Calculated properties

LaYO3 (P3m1) by WC → volume 14.7 A^3/atom